First-principles data

With r2SCAN+rVV10, we obtain for RuAsTe (space group P21/c) a calculated band-gap energy of 1.1 eV.

With DD-r2SCANH, we obtain for rhombohedral Li2Ca2O3 (space group R-3m) a calculated band-gap energy of 7.6 eV.

With r2SCAN, we obtain for GeNbS2 (space group P-6m2) a calculated band-gap energy of 0.0 eV.

With PBEsol, we obtain for hexagonal LaZnGa (space group P63mc) a calculated band-gap energy of 0.0 eV.

With r2SCAN, we obtain for trigonal NaSrErF6 (space group P3) (remark: 4f levels left out) a calculated band-gap energy of 8.2 eV.

With HSE06, we obtain for cubic actinium oxyfluoride (AcOF) (space group F-43m) a calculated band-gap energy of 5.7 eV.

With r2SCAN, we obtain for orthorhombic LaPtAl2 (space group Cmcm) a calculated band-gap energy of 0.0 eV.

Calculations on tetragonal K3Br2Cl (space group I4/mmm) with HSE06 yield a calculated band-gap energy of 5.8 eV.

Calculations on CsLuO2 (space group Pna21) with HSE06 yield a calculated band-gap energy of 4.6 eV.

With r2SCAN+rVV10, we obtain for BaBePH (space group P3m1) a calculated band-gap energy of 1.7 eV.

Calculations on CsAs4O6Cl (space group P6/mmm) with HSE06+D3 yield a calculated band-gap energy of 4.8 eV.

With r2SCAN+rVV10, we obtain for TlZnCl3 (space group P212121) a calculated band-gap energy of 4.7 eV.

Calculations on trigonal SnGeO3 (space group P-31c) with HSE06+D3 yield a calculated band-gap energy of 2.5 eV.

Calculations on La2Pa6As7 (space group Fm-3m) with r2SCAN yield a calculated band-gap energy of 0.0 eV.

With r2SCAN, we obtain for SrCu2P2 (space group I4/mmm) a calculated band-gap energy of 0.0 eV.

Calculations on tetragonal BaRh2B2H (space group I4mm) with r2SCAN yield a calculated band-gap energy of 0.0 eV.